At the PET-OMat-S (machine-learned potential) level, Pt4AgPdSn2 in R3m shows an elastic constant C11 of 208.7 GPa, an elastic constant C12 of 149.5 GPa, an elastic constant C13 of 114.6 GPa, an elastic constant C33 of 219.8 GPa and an elastic constant C44 of 6.41 GPa. At the GFN1-xTB (tight binding) level, Sn2GeSi in Pmm2 (-0.75% biaxial strain in the (001) plane) shows an energy relative to the unstrained cell of 0.782 meV/atom and a mean in-plane stress, positive in tension of -0.563 GPa. According to GGA-PBEsol, Ge1 O4 Si1 in Cmmm, orthorhombic (ε_[010] = +3%, uniaxial) has a static permittivity of 15. At the rev-vdW-DF2 level, Au1 Cu1 Sn2 in Imm2, orthorhombic (remark: doubtful: it includes the strain energy of another functional's geometry) shows an energy of formation of 0.0 eV/atom. At the DFT-LDA level, Os in P63/mmc (+3% biaxial strain in the (11-20) plane, other dimensions held) shows a lowest optical phonon at the zone centre (negative if imaginary) of 148.8 cm⁻¹. According to GGA-PBE, Fe4 Hf1 Ti1 in P-3m1, trigonal has a lattice constant a of 4.865 Å and a lattice constant c of 7.885 Å. According to mBJ, AlNbO4 in P-4m2 (at 6 GPa) has a calculated band gap of 3.0 eV. According to MEAM (force field), Al5 Mg2 in I4/mmm, tetragonal (ε_[110] = -2.4%, uniaxial) has a volume of 18 Å³/atom. According to GGA-PBE, Ge1 O6 Pb2 in C222, orthorhombic has a volume of 23 Å³/atom. According to GGA-PBE, Bi1 Cu1 in P63/mmc, hexagonal has a density of 10.30 g/cm³, a mean distance to the nearest neighbour of 2.729 Å, a lattice constant a of 4.422 Å, a lattice constant c of 5.189 Å and a mean distance from the Bi site to its 6 nearest neighbours of 2.864 Å. According to GGA-PBE, TaNbP2 in Imm2 has a volume of 16 Å³/atom. At the SevenNet-0 (machine-learned potential) level, rhombohedral Sb in R-3m, rhombohedral shows a lowest optical phonon at the zone centre (negative if imaginary) of 97.26 cm⁻¹. At the GGA-PBE level, Mg2 S1 Te1 in P3m1, trigonal (-1.2% (11-20) biaxial strain) (remark: without LO-TO splitting) shows a top optical phonon of 342 cm-1. At the GGA-PBEsol level, In4P2AsSb in Cm shows a mean distance from the In site to its 4 nearest neighbours of 2.640 Å. At the GGA-PBE level, NbTi3O8 in C222 (+0.5% biaxial strain in the (001) plane) shows a longest distance from O to its first shell of neighbours of 2.025 Å and a strain normal to the (001) plane of -0.564 %. At the r2SCAN meta-GGA level, Cd2 Mn1 O4 in Fmmm, orthorhombic (pressurized to 7.5 GPa) shows a net moment of 0.0 μB/atom.